Computed values

LAK on r²SCAN geometries predicts that an O atom (bonded to 2 In and 2 Zn; 3.35 Å from the defect) at an O vacancy (charge 0; the missing O was bonded to 2 In and 2 Zn; nearest metals In at 1.5 Å, Zn at 1.9 Å, Zn at 2.4 Å, In at 2.5 Å and Zn at 2.9 Å) in amorphous indium-zinc oxide (1:2 In:Zn) (remark: such values missed their lab check; a learned potential made the glass; includes a lasting rearrangement of the glass) has a quadrupole coupling C_Q of ¹⁷O of -1.60 MHz.

HSE06 on r²SCAN geometries gives an O atom (bonded to 3 Ga and 1 Zn; 3.13 Å from the defect) at interstitial H (charge -1; as a hydroxyl; nearest metals Ga at 2.4 Å, Ga at 2.5 Å, Ga at 2.6 Å, Ga at 2.6 Å and Ga at 2.9 Å) in amorphous gallium-zinc oxide (5:1 Ga:Zn) (remark: such values missed their lab check; a learned potential made the glass; metals trap two of the electrons; includes a lasting rearrangement of the glass) a quadrupole coupling C_Q of ¹⁷O of 2.29 MHz.

HSE06 on r²SCAN geometries predicts that an O atom (bonded to 4 In at 2.08 to 2.24 Å) in amorphous In-Ga oxide (In:Ga = 2:1) (defect-free, quenched sample 3) (remark: such values missed their lab check; a learned potential made the glass) has a quadrupole coupling C_Q of ¹⁷O of 2.41 MHz.

HSE06 on r²SCAN geometries predicts that an O atom (bonded to 1 In and 2 Ga at 1.84 to 2.13 Å) in amorphous indium-gallium oxide (1:2 In:Ga) (quenched sample no. 3, free of defects) (remark: such values missed their lab check; a learned potential made the glass) has a quadrupole coupling C_Q of ¹⁷O of 5.74 MHz.

HSE06 on r²SCAN geometries gives an O atom (bonded to 1 In, 1 Ga and 1 Zn at 1.81 to 2.48 Å) in amorphous In-Ga-Zn oxide (In:Ga:Zn = 1:2:1) (defect-free, quenched sample 6) (remark: such values missed their lab check; a learned potential made the glass) a quadrupole coupling C_Q of ¹⁷O of -4.76 MHz.

r2SCAN meta-GGA predicts that an O atom (bonded to 1 Ga and 3 Zn at 1.90 to 2.13 Å) in amorphous gallium-zinc oxide (1:5 Ga:Zn) (quenched sample no. 7, free of defects) (remark: such values missed their lab check; a learned potential made the glass) has a quadrupole coupling C_Q of ¹⁷O of -3.82 MHz and a field-gradient asymmetry η of 0.65.

r2SCAN meta-GGA gives an O atom (bonded to 2 Ga and 1 Zn; 3.47 Å from the defect) at an O vacancy holding one H (charge +1; as H on metal; the missing O was bonded to 2 Ga and 1 Zn; nearest metals Zn at 1.7 Å, Ga at 1.8 Å, Ga at 3.1 Å, Ga at 3.3 Å and Ga at 3.3 Å) in amorphous Ga-Zn oxide (Ga:Zn = 2:1) (remark: such values missed their lab check; a learned potential made the glass) a quadrupole coupling C_Q of ¹⁷O of 5.16 MHz and a field-gradient asymmetry η of 0.29.

LAK on r²SCAN geometries gives an O atom (bonded to 4 Zn; 2.96 Å from the defect) at interstitial H (charge -1; as H on metal; nearest metals Zn at 1.7 Å, Zn at 1.8 Å, Zn at 1.9 Å, Ga at 3.5 Å and In at 3.5 Å) in amorphous multicomponent oxide with In, Ga and Zn cations in a mole ratio of 2:1:3 (remark: such values missed their lab check; a learned potential made the glass; usually not the lowest form at this charge; includes a lasting rearrangement of the glass; the sign means little, as η is near 1) a quadrupole coupling C_Q of ¹⁷O of 1.88 MHz.

r2SCAN meta-GGA predicts that an O atom (bonded to 2 In, 1 Ga and 1 Zn; 3.02 Å from the defect) at interstitial H (charge -1; as H on metal; nearest metals In at 1.9 Å, In at 2.2 Å, In at 2.7 Å, In at 2.8 Å and Ga at 2.9 Å) in amorphous multicomponent oxide with In, Ga and Zn cations in a mole ratio of 3:2:1 (remark: such values missed their lab check; a learned potential made the glass; usually not the lowest form at this charge) has a quadrupole coupling C_Q of ¹⁷O of 3.77 MHz and a field-gradient asymmetry η of 0.34.

HSE06 on r²SCAN geometries gives an O atom (bonded to 3 Ga; 1.72 Å from the defect) at an O vacancy (charge +2; the missing O was bonded to 3 Ga; nearest metals Ga at 1.9 Å, Ga at 1.9 Å, Ga at 2.0 Å, Ga at 3.5 Å and Ga at 3.6 Å) in amorphous In-Ga oxide (In:Ga = 1:5) (remark: such values missed their lab check; a learned potential made the glass) a quadrupole coupling C_Q of ¹⁷O of 5.00 MHz.

HSE06 on r²SCAN geometries gives an O atom (bonded to 2 In and 2 Zn; to 2 In and 1 Zn without the defect; 2.62 Å from the defect) at an O vacancy holding one H (charge -1; as H on metal; the missing O was bonded to 2 In and 2 Zn; nearest metals Zn at 1.7 Å, In at 1.9 Å, Zn at 2.2 Å, In at 2.4 Å and Zn at 3.3 Å) in amorphous multicomponent oxide with In, Ga and Zn cations in a mole ratio of 3:1:1 (remark: such values missed their lab check; a learned potential made the glass; it may ionize in a larger cell; metals trap two of the electrons, and in HSE06 such forms are almost never as stable as charge +1) a quadrupole coupling C_Q of ¹⁷O of 3.27 MHz.

r2SCAN meta-GGA predicts that an O atom (bonded to 3 In and 1 Zn; 3.70 Å from the defect) at an O vacancy holding one H (charge +1; as H on metal; the missing O was bonded to 3 In and 1 Ga; nearest metals In at 2.3 Å, In at 2.4 Å, Ga at 2.4 Å, In at 2.5 Å and Ga at 2.8 Å) in amorphous multicomponent oxide with In, Ga and Zn cations in a mole ratio of 2:3:1 (remark: such values missed their lab check; a learned potential made the glass) has a quadrupole coupling C_Q of ¹⁷O of -1.37 MHz and a field-gradient asymmetry η of 0.21.

HSE06 on r²SCAN geometries gives an O atom (bonded to 1 Ga and 3 Zn; to 1 Ga and 2 Zn without the defect; 2.59 Å from the defect) at an O vacancy holding two H (charge 0; as two H on metals; the missing O was bonded to 1 In, 1 Ga and 1 Zn; nearest metals Zn at 2.1 Å, Ga at 2.2 Å, In at 2.6 Å, Ga at 2.8 Å and Zn at 3.1 Å) in amorphous multicomponent oxide with In, Ga and Zn cations in a mole ratio of 1:4:1 (remark: such values missed their lab check; a learned potential made the glass) a quadrupole coupling C_Q of ¹⁷O of -2.59 MHz.

LAK on r²SCAN geometries gives an O atom (bonded to 4 In; 3.03 Å from the defect) at an O vacancy (charge +2; the missing O was bonded to 4 In; nearest metals In at 2.4 Å, In at 2.4 Å, In at 2.5 Å, In at 2.6 Å and Zn at 3.7 Å) in amorphous indium-zinc oxide (5:1 In:Zn) (remark: such values missed their lab check; a learned potential made the glass) a quadrupole coupling C_Q of ¹⁷O of 3.03 MHz.

r2SCAN meta-GGA gives an O atom (bonded to 1 In, 1 Ga and 1 Zn at 1.80 to 2.05 Å) in amorphous multicomponent oxide with In, Ga and Zn cations in a mole ratio of 2:1:2 (quenched sample no. 7, free of defects) (remark: such values missed their lab check; a learned potential made the glass) a quadrupole coupling C_Q of ¹⁷O of 4.88 MHz and a field-gradient asymmetry η of 0.85.

r2SCAN meta-GGA predicts that an O atom (bonded to 2 In and 1 Ga; 2.75 Å from the defect) at an O vacancy holding one H (charge +1; as H on metal; the missing O was bonded to 2 In and 1 Ga; nearest metals Ga at 1.7 Å, In at 2.2 Å, In at 2.3 Å, In at 3.6 Å and In at 3.7 Å) in amorphous indium-gallium oxide (1:1 In:Ga) (remark: such values missed their lab check; a learned potential made the glass) has a quadrupole coupling C_Q of ¹⁷O of 5.95 MHz and a field-gradient asymmetry η of 0.42.

LAK on r²SCAN geometries predicts that an O atom (bonded to 4 Zn; 3.80 Å from the defect) at an O vacancy (charge +2; the missing O was bonded to 1 Ga and 3 Zn; nearest metals Zn at 2.0 Å, Zn at 2.1 Å, Zn at 2.1 Å, Ga at 2.5 Å and Zn at 3.2 Å) in amorphous In-Ga-Zn oxide (In:Ga:Zn = 1:3:6) (remark: such values missed their lab check; a learned potential made the glass; the sign means little, as η is near 1) has a quadrupole coupling C_Q of ¹⁷O of -1.89 MHz.